Crystal & Symmetry & Theory & Energy of formation [eV per atom] \\
\hline
Sc4O & P63/mmc & DFT (PBEsol) & -1.20 \\
Mg$_{4}$SnGe$_{11}$Se$_{24}$ & No. 3 & r2SCAN+rVV10 & -0.48 \\
LiMgCd$_{3}$InO$_{6}$ & No. 43 & r2SCAN meta-GGA & -1.73 \\
Hf$_{3}$CO$_{4}$ & No. 62 & r2SCAN meta-GGA & -2.85 \\
Lu3Sb5O12 & I-43m & r2SCAN meta-GGA & -2.38 \\
Sc$_{4}$GaS$_{5}$ & No. 166 & r2SCAN meta-GGA & -1.83 \\
SrNd$_{3}$Al$_{2}$O$_{7}$N & No. 38 & r2SCAN meta-GGA & -3.23 \\
NaCaSb & No. 129 & r2SCAN+rVV10 & -0.82 \\
SrLaAlGeO$_{6}$ & No. 216 & r2SCAN meta-GGA & -3.04 \\
Hf3Ti4TlPbB12 & P3m1 & r2SCAN meta-GGA & -0.90 \\
BaCu$_{9}$Al$_{2}$ & No. 141 & r2SCAN meta-GGA & -0.07 \\
MgFeO$_{2}$ & No. 141 & r2SCAN meta-GGA & -2.08 \\
Sr$_{3}$Y$_{8}$CuF$_{32}$ & No. 6 & r2SCAN0 & -4.33 \\
YWN$_{3}$ & No. 161 & r2SCAN meta-GGA & -1.18 \\
KHf$_{12}$B$_{16}$Bi$_{7}$ & No. 160 & r2SCAN+rVV10 & -0.77 \\
Cs$_{3}$Ge$_{3}$As & No. 160 & HSE06 hybrid DFT & -0.27 \\